First-principles data

LAK ΔSCF on r²SCAN geometries predicts that an O atom (neighbours Ga at 1.85 Å (which has 4 O), Zn at 2.10 Å (4 O), In at 2.22 Å (5 O), In at 2.25 Å (5 O)) in InGaZnO4 (amorphous, low density, 5.24 g/cm³) (no defects, quench #7) (remark: not checked against measurements; a learned potential made the glass) has a ΔBE(O 1s) relative to the O mean in the defect-free film of -0.06 eV. PBEsol ΔSCF on r²SCAN+rVV10 geometries predicts that an O atom (in C5HF6O2; bonded to C, and to Ga of the surface) of reacted hexafluoroacetylacetone (enol) (split into C5HF6O2 (on Ga and O) and H (on O)) on bare β-Ga2O3(010) (coverage 0.73 per nm²) (remark: not checked against measurements; the surface is metastable, as it has a lower form; other products may be lower) has a core-level O 1s binding-energy shift (relative to O bonded to C in gaseous Hhfac) of -1.46 eV. HSE06 ΔSCF on r²SCAN+rVV10 geometries predicts that an O atom (in C6H17HfN2O2; bonded to O and Hf) of the adsorbed product of the step O-Hf(NEtMe)3* + H2O2 → O-Hf(NEtMe)2(OOH)* + HNEtMe (earlier: Hf(NEtMe)4 binds at O-H and loses NEtMe as HNEtMe) on α-cristobalite SiO2(101) with 4.9 single silanols per nm² (coverage 0.61 per nm²) (remark: not checked against measurements; the product may have lower forms; less sure, as electrons probably drifted into a level that the hole pulls down) has an O 1s XPS chemical shift vs. O bonded to both H and O in the free H2O2 molecule of -3.07 eV. r²SCAN ΔSCF on r²SCAN+rVV10 geometries gives an O atom (bonded to 2 Al and Ni of the surface; one of 3 alike) of reacted O3 (split into 3 × O (on Al and Ni)) on bare NiAl(110) (coverage 1.08 per nm²) (remark: not checked against measurements; other products may be lower) an O 1s core-level shift vs. O-bonded O in gaseous O3 (adsorbate-free surface work function added to the binding energy) of -7.35 eV, an initial-state O 1s CLS vs O bonded to O in O3(g), with the adsorbate-free surface work function Φ added of -3.03 eV and a core-hole relaxation part of the work-function-corrected ΔEB(O 1s) w.r.t. O bound to a neighbouring O in gas-phase O3 (adsorbate-free surface's φ added) of -4.32 eV.